DFT results

Formula	Case	Theory	Remark	Infrared intensity per cell for polarization perpendicular to the surface [km/mol]
α-cristobalite SiO2(101) with a single-silanol density of 4.9 nm⁻²	band of the bend of OH bonded to Si (one mode per cell) at the reacting site after the step O-H* + Hf(NEt2)4 → O-Hf(NEt2)3* + HNEt2, 1.6 nm² cell	DFT (PBEsol)	not checked against measurements; the product may have lower forms	19